Computed values

| Compound | Symmetry | System | Method | Remark | Result |
|---|---|---|---|---|---|
| BiGaTiS5 | Pna21 | - | r2SCAN+rVV10 | - | E_form -0.90 eV per atom |
| Zn2OS | I-42d, tetragonal | - | derived from AFQMC on cohesion (with the RPA's size correction) | - | correlation contribution to E_coh 1.37 eV per atom |
| GaScSiO5 | P21/c, monoclinic | - | r2SCAN | - | magnetic moment per atom 0.00 μB/atom |
| Ni3FeGe4 | Pm, monoclinic | (11-1) slab | r2SCAN | - | γ_surf 1.46 J/m² |
| HgAs2S4 | P21/c, monoclinic | - | r2SCAN | - | density 4.39 g/cm³; energy relative to competing phases 22 meV/atom; cohesive energy of the solid 2.72 eV per atom |
| NiAs2O6 | P42/mnm, tetragonal | - | r2SCAN+U | - | bulk elastic modulus 222 GPa |
| TiBiO3 | Fd-3m, cubic | - | r2SCAN+U+rVV10 | - | magnetic moment per atom 0.00 μB/atom |
| Sc3TiMnP5 | R3m | - | r2SCAN+rVV10 | - | density 3.81 g/cm³; energy relative to competing phases 32 meV/atom; cohesive energy of the solid 5.25 eV per atom; total DOS at the Fermi energy 0.28 per eV per atom |
| TaHfCuTe5 | C2/m, monoclinic | - | r2SCAN+rVV10 | - | density 7.65 g/cm³; energy relative to competing phases 33 meV/atom; cohesive energy of the solid 4.50 eV per atom; total DOS at the Fermi energy 0.09 per eV per atom |
| MoEr2O5 | C2/m, monoclinic | - | r2SCAN | - | modulus of rigidity (G) 77 GPa; Young modulus 203 GPa |
| Mo2SrO6 | P21/m, monoclinic | - | r2SCAN | the magnetic order is undecided | magnetic moment per atom 0.11 μB/atom |
| Ni2In-type NiFeGe | - | - | r2SCAN | - | maximum magnetic moment on an individual atom 2.79 μB; volume magnetization μ_0M 0.00 T; modulus of the electron spin polarization P(E_F) 0.00 %; energy gain of the FM state over the most stable alternative spin configuration -50 meV per magnetic atom |
| Rh2AlFeO6 | Pmma, orthorhombic | (011) slab | r2SCAN+U | - | ionisation energy 6.03 eV |
| MoCuSi2 | C2/m | - | r2SCAN | - | E_form -0.33 eV per atom |
| Ga6Cs2Ge3Te14 | P-3m1, trigonal | (0001) slab | r2SCAN+rVV10 | - | ionisation energy 4.99 eV |
| Y2Fe2GaGe2Si | P1 | no spin | r2SCAN | - | density 6.41 g/cm³; cohesive energy of the solid 4.62 eV per atom; total DOS at the Fermi energy 0.485 per eV per atom |